Simulation summary

With PBEsol, we obtain for orthorhombic FePtPdNi (space group No. 47) a magnetization M of 1.16 Bohr magnetons per atom. Calculations on rhombohedral Fe3AsO7 (space group No. 160) with PBE yield a magnetization M of 1.36 Bohr magnetons per atom. Calculations on tetragonal Mn3Co3Sn2 (space group No. 115) with RPBE yield a magnetization M of 1.50 Bohr magnetons per atom. With PBE, we obtain for rhombohedral Hf4VCN4 (space group No. 160) (remark: doubtful) a magnetization M of 0.02 Bohr magnetons per atom. With HSE06, we obtain for a 2D sheet of PdTaVS6 a magnetization M of 0.22 Bohr magnetons per atom. With PBE, we obtain for hexagonal manganese telluride (space group No. 194) (+2.4% biaxial strain in the (0001) plane, other dimensions held) a magnetization M of 1.31 Bohr magnetons per atom. Calculations on monoclinic CoZnO2 (space group No. 8) with PBE yield a magnetization M of 0.00 Bohr magnetons per atom. With r2SCAN, we obtain for rhombohedral LiMg2Mn3O8 (space group No. 160) a magnetization M of 0.71 Bohr magnetons per atom. Calculations on orthorhombic Y2CoO4 (space group No. 64) with PBE+U yield a magnetization M of 0.00 Bohr magnetons per atom. Calculations on tetragonal Al3FeCo2Ni2 (space group No. 107) (-0.8% uniaxial strain along [100]) with PBE yield a magnetization M of 0.65 Bohr magnetons per atom. When Fe (fcc, Fm-3m) is measured, the saturation moment per atom is 2.5 μB (film, metastable fcc, epitaxial, high-spin, lattice constant 3.65 A). With PBEsol, we obtain for fcc Fe (space group Fm-3m) (remark: not the ground state) a magnetization M of 0.95 Bohr magnetons per atom. With PBE+U, we obtain for Ba3FeV2O9 (space group P63/mmc) a magnetization M of 0.27 Bohr magnetons per atom. Calculations on tetragonal SnNiPF (space group No. 123) (at 4 GPa) with LDA yield a magnetization M of 0.17 Bohr magnetons per atom. With LAK, we obtain for LaMnMg2 (space group P4/mmm) (on the lattice of LaMnAl2) a magnetization M of 0.93 Bohr magnetons per atom. With LDA (VWN), we obtain for MnRhHg2 (space group Fm-3m) (at 3 GPa) a magnetization M of 0.91 Bohr magnetons per atom. Calculations on tetragonal Fe6PtNi5 (space group No. 123) (+1.6% uniaxial strain along [110], other dimensions held) with PBE yield a magnetization M of 1.66 Bohr magnetons per atom. With PBE, we obtain for orthorhombic CoNiSi2 (space group No. 25) (-1.5% uniaxial strain along [001]) a magnetization M of 0.07 Bohr magnetons per atom. In experiments on Fe4N (Pm-3m), the saturation moment per atom is 1.78 μB (cubic, low temperature). Calculations on cubic tetrairon nitride (space group No. 221) with PBE yield a magnetization M of 2.02 Bohr magnetons per atom. With PBE, we obtain for a 2D sheet of vanadium disulfide (+1.5% uniaxial strain along a shortest lattice vector, other dimensions held) a magnetization M of 0.31 Bohr magnetons per atom. With r2SCAN, we obtain for NaV6O15F (space group Amm2) a magnetization M of 0.00 Bohr magnetons per atom. Calculations on MnFeCo3Ni3 (space group R-3m) (+1.6% biaxial strain in the (0001) plane) with LDA yield a magnetization M of 1.31 Bohr magnetons per atom. Calculations on tetragonal Ba2Mn3As2O2 (space group No. 139) with PBEsol (remark: not the ground state) yield a magnetization M of 0.77 Bohr magnetons per atom. With HSEsol, we obtain for VCuCl2F (space group P2/m) (remark: not the ground state) a magnetization M of 0.60 Bohr magnetons per atom. Calculations on tetragonal Pb2FeO3F (space group No. 129) with PBE+U yield a magnetization M of 0.00 Bohr magnetons per atom.